Calculated properties

α-cristobalite SiO2(101) with 4.9 single silanols per nm², loss peak (mostly the umbrella of CH3 bonded to Si) in the infrared difference spectrum (after less before, reacting groups only, field normal to the surface, 20 cm-1 line width) of the step O-SiMe3* + BCl3 → O-BCl2* + SiMe3Cl (earlier: SiMe3(NMe2) binds at O-H and loses NMe2 as HNMe2), 1.6 nm² cell | r2SCAN+rVV10 (remark: not checked against measurements; the product may have lower forms) | equivalent single-line IR intensity of the bleach (peak-height basis, per cell): 16 km/mol
Si(100)-(2×1), with one NH2 and one H on each dimer, and every NH2 on the same side of the row, loss peak (mostly the symmetric N-H stretch of NH2 bonded to Si) in the infrared difference spectrum (after less before, reacting groups only, field normal to the surface, 20 cm-1 line width) of the step N-H* + HfCl4 → N-HfCl3* + HCl, 1.2 nm² cell | r2SCAN+rVV10 (remark: not checked against measurements; the product may have lower forms) | equivalent single-line IR intensity of the bleach (peak-height basis, per cell): 11 km/mol